Simulation summary

formula & space group & system & method & remark & E$_{b}$ (positive if bound) [eV] \\
\hline
Cu & #225 & interstitial N paired with interstitial O, 108-site supercell, 2.67 Å apart, sharing 2 host neighbours, N beside 6 Cu, O beside 6 Cu & PBEsol on rescaled r2SCAN geometries & not checked against measurements & 0.018 \\